First-principles data

Crystal  Symmetry  Theory  avg. NN distance at the Ni site (10 neighbors) [angstrom]
ordered NiGe<sub>0.5</sub>Si<sub>0.5</sub>  P2<sub>1</sub>/m  GGA-PBEsol  2.509
ordered NiGe<sub>0.25</sub>Si<sub>0.75</sub>  Pm  GGA-PBEsol  2.488